DFT results

| formula | symmetry | case | theory | remark | result |
|---|---|---|---|---|---|
| La₅YP₆ | #12 | (010) slab, La₂P₂-terminated, with LaYP₂ beneath | r2SCAN+rVV10 | - | surface energy 1.4 J/m² |
| PtSe1.486S0.514 | P-3m1 | random alloy | r2SCAN+rVV10 | - | formation energy -0.4 eV per atom |
| W₁₀O₂₉ | #10 | (101̄) slab, O-terminated, with O, O, WO, O, O, WO, O, W, O, WO, WO and 2 O beneath | r2SCAN | - | work function 4.9 eV |
| LaGaOS₂ | #57 | point defect Hᵢ | r2SCAN with HSE06 band edges | - | transition level above valence band (+1/-1) 1.97 eV; transition level below conduction band (+1/-1) 1.07 eV |
| GaN | - | arsenic interstitial migration, q = -1 | HSE06 | In r2SCAN a form with the displaced host atom further from the guest, or the host further rearranged, lies up to 0.3 eV below the lowest compact form | migration barrier (within the (0 0 1) plane) 1.95 eV |
| ordered Ga₀.₂₅Al₀.₇₅N | #215 | (110) slab, Al₂N₂-terminated, with GaAlN₂ beneath, from the bulk band edges | HSE06 | - | electron affinity 2.2 eV |
| Ba₃P₄ | #43 | (100) slab, P-terminated, with P and Ba beneath | r2SCAN+rVV10 | - | outer atoms move out from slab middle (P) -2.27 Å |
| HfO₂ | #29 | Ta_Hf–Mg_Hf center | HSE06 | the host may rearrange around Mg_Hf–Ta_Hf(+2); a lower state of Mg_Hf–Ta_Hf(+2) may be missing; the host may rearrange around Mg_Hf(+1) | binding energy (positive if they attract) (Mg_Hf(+1) + Ta_Hf(+1) → Mg_Hf–Ta_Hf(+2)) 0.52 eV |